PdCo2(11-20) surface (space group No. 164) (3.9 Å thick layer) was studied in PBE, where its mean distance to the nearest neighbour equals 2.406 Å, its distance between the film's outermost nuclei equals 2.782 Å and its shortest distance between two atoms equals 2.246 Å.
Within r2SCAN, SiGe(0 0 1) surface (space group No. 15) (11.1 Å thick hydrogen-passivated film) is found to have an ionization potential of 4.96 eV.
HfSi2 (space group No. 15) was studied in r2SCAN, where its lattice constant a equals 3.656 Å, its lattice constant b equals 14.60 Å and its lattice constant c equals 3.638 Å.
Within optB88-vdW, the (010) surface of TiIrSi2 (space group Pmc21) (13.9 Å film) is found to have a work function of 4.94 eV.
Within LDA, In4SbP3 (space group No. 215) is found to have an energy of formation of -0.13 eV per atom.
The (010) surface of Nb2AsP (space group Pc) (9.6 Å film) was studied in PBE, where its surface energy equals 1.86 J/m².
A neutral bismuth-on-tellurium antisite (site 3 of 4) in BiSb3S2Te4 (space group No. 8) (30-atom supercell) was studied in PBE+D3(BJ), where its mean outward shift of the defect site's first shell of neighbours equals -0.030 Å and its largest shift of a host atom equals 0.203 Å.
A germanium dopant on an aluminum site in AlTi3 (space group No. 194) (1 out of 6) was studied in PBEsol, where its substitution energy equals -0.76 eV.